DFT results

compound & space group & system & functional & calculated E_g^dir [eV] \\
\hline
HfGeO₄ (hafnium germanate) & P-4m2, tetragonal & - & GW (G₀W₀@PBE) & 1.906 \\
In₂PAs & P-4m2, tetragonal & +3% uniaxial deformation along [001] & hybrid DFT (HSE06) & 0.788 \\
GeSiO4 & Imm2 & - & HSE06@PBE & 6.167 \\
Sn₂Pb₄Sb₂O₁₃ & Imm2, orthorhombic & - & hybrid DFT (HSE06) & 2.883 \\